Calculated properties

r²SCAN predicts that MoSi2 (P6222) (C40 structure, in tension along [0001], other stresses relaxed) (remark: treated as a metal, though r2SCAN gives it a small gap) has a length of the most stretched Si–Si bond at 12.5% tensile strain of 2.778 angstrom.